Calculated properties

Ru₅Pt (P6̄2m); HSE06 hybrid DFT; elastic modulus C33: 728.8 GPa; elastic modulus C44: 152.7 GPa; ν_VRH: 0.267; polycrystalline longitudinal sound velocity: 6.534 km/s; transverse sound velocity vt of the polycrystalline aggregate: 3.683 km/s; θD from elastic constants: 512.6 K
LaPtGe₂As (I4mm); AM05; average DOS within approximately ±0.2 eV of the Fermi level: 0.329 states/eV per atom
CdScSe2 (P4/mmm); DFT-LDA; average DOS within approximately ±0.2 eV of the Fermi level: 0.476 states/eV per atom; average electron speed at the Fermi level: 5.681 10⁵ m/s
PtTe₅ (P2/m), +1.12% shear strain between [010] and [100]; HSE06 hybrid DFT (remark: without LO-TO splitting); highest optical phonon frequency at Γ: 173 cm⁻¹
YGaAl₂N₄ (Cm); LC-ωPBE; calculated min. direct gap: 9.203 eV
SrMgCdSn₂ (F222); DFT (PBEsol); average DOS within approximately ±0.4 eV of the Fermi level: 0.384 states/eV per atom; maximum phonon frequency at Γ (simulation cell): 215.2 cm⁻¹
SrRuP (P4/nmm); DFT (PBEsol); heat of formation: -0.88 eV per atom
MgIn₂SnAs₄ (I4̄2m), +1.5% biaxial strain in the (001) plane, other dimensions held; evGW0@r2SCAN; calculated min. direct gap: 0.697 eV
ordered GaP₀.₈Sb₀.₂ (I4̄); DFT (PBEsol); volume: 21.5 A^3/atom
RbBiTe₂ (R3̄m); vdW-DF2; frequency of the lowest Γ-point optical mode (negative values denote imaginary frequencies): 44.19 cm⁻¹
La₂CCl₂ (P3̄m1); rVV10; B0: 37 GPa
ZrVS₃Te (P3m1); vdW-DF2; calculated energy band gap: 0.00 eV
Na₂ThAs₂ (P3̄m1); HSE06 hybrid DFT; calculated energy band gap: 1.79 eV
Mg₄HgZnO₆ (P3̄m1); SevenNet-0+D3(BJ) (machine-learned potential); heat of formation: -2.17 eV per atom
wurtz-stannite MgCu₂SiSe₄, +2.25% shear strain between [010] and [100]; B3LYP; calculated energy band gap: 2.46 eV
ordered Si₁.₅Ge₀.₅C₃ (Cm), +1.5% biaxial strain in the (100) plane, other dimensions held; HSE06 hybrid DFT; calculated energy band gap: 1.49 eV
MgZnCdSSe₂ (Cc); vdW-DF2; hole effective mass mh* harmonically averaged over directions: 0.379 m_0; enthalpy of mixing ΔH_mix from the Cmc21 end members MgCd₂SSe₂ and MgZn₂SSe₂: 0.996 meV per atom
NbC (Cmcm); r2SCAN+SOC; heat of formation: -0.33 eV per atom [measured: NbC (Fm-3m): formation enthalpy = -33.2 kcal/mol, or -0.72 eV/atom (298 K)]
Ta2O5 (Pmmn), -1.5% uniaxial strain along [010]; r2SCAN meta-GGA; strain energy: 2.491 meV per atom; uniaxial tensile stress (negative in compression): -3.846 GPa
VMn₃Sn₂C₂ (P3m1); DFT-LDA; average DOS within approximately ±0.2 eV of the Fermi level: 0.702 states/eV per atom; DOS spin polarization near EF: -29.28 %; highest spin magnetic moment among all atomic sites: 2.077 μ_B
Mn2CoGe (F-43m), -0.75% uniaxial strain along [001]; DFT (PBEsol) (remark: doubtful); frequency of the lowest Γ-point optical mode (negative values denote imaginary frequencies): 218.1 cm⁻¹
Ag₂CdSiSe₂Te₂ (C2); r2SCAN meta-GGA; me*: 0.11 m_0
Zr₂Pt₂GaAs (I4̄2d); r2SCAN+rVV10; heat of formation: -1.12 eV per atom
MgAg₄Zn₂Ga (P4/mmm); MACE-MPA-0 (machine-learned potential) (remark: doubtful: it relaxed to a cell whose proportions differ from the given one's by over 8%); heat of formation: -0.09 eV per atom